First-principles data

Formula, Symmetry, Theory, DOS within ~0.4 eV of EF [states/eV per atom]
Mg3TiRh4, P4/mmm, r2SCAN+D3(BJ), 0.377